{"compound": "C8H10N2O7S", "space_group": "P-1", "method": "r2SCAN+rVV10", "electron effective mass me* (8° off the b-axis) [m_0]": 5.1}
{"compound": "VSe₂F₅", "space_group": "P1̄, #2", "method": "r2SCAN+U+rVV10", "me* at 2° from a [m_0]": 0.24, "effective mass of electrons (23° from the normal to the a–c plane) [m_0]": 2.9, "effective mass of electrons at an angle of 20° to [111̄] [m_0]": 14}